[r2SCAN+rVV10] freestanding (001)-oriented Hf0.5Zr0.5O2 thin film 6 cation layers thick, cut from the ferroelectric orthorhombic Pca2_1 phase, polar axis ∥ c, alternating Hf/Zr planes, 2 × (O → 2 F) per face per 26 Å², +/− faces from as-cut P (remark: not checked against measurements; the film left that phase as it relaxed, and what it became depends on the search; the k-mesh can miss a band edge): ionization potential of the positively poled surface = 7.80 eV, ionization potential (IP) of the negative polar face = 7.80 eV, electron affinity E_vac − EC on the side with positive bound polarization charge = 3.36 eV, χ (P⁻ surface) = 3.36 eV, theoretical electronic band gap (counting any surface states) = 4.44 eV
[r2SCAN+rVV10] freestanding (010)-oriented HfO2 thin film 4 cation layers thick, cut from the ferroelectric orthorhombic Pca2_1 phase, polar axis ∥ c, surface O-to-F exchange (2 F per O) at a coverage of 2 exchanged O per 26 Å² on each face (remark: not checked against measurements; it may have no barrier to the lower form; only metastable; the k-mesh can miss a band edge): ionization energy of the surface with the higher vacuum level = 9.94 eV, ionization energy of the surface with the lower vacuum level = 7.63 eV, electron affinity referenced to the higher of the slab's two vacuum levels = 5.21 eV, electron affinity χ at the face with the lower vacuum level = 2.90 eV, theoretical electronic band gap (counting any surface states) = 4.72 eV
[r2SCAN+rVV10] a free-standing (111) film of 5 cation layers cut from cubic (Fm-3m) ZrO2, in-plane lattice relaxed, with areas as cut, bare, held to its symmetry (remark: not checked against measurements; keeps its phase only while its symmetry is held; the k-mesh can miss a band edge): ionisation energy (mean of both faces) = 7.44 eV, Eea averaged over the two sides = 3.32 eV, theoretical electronic band gap (counting any surface states) = 4.12 eV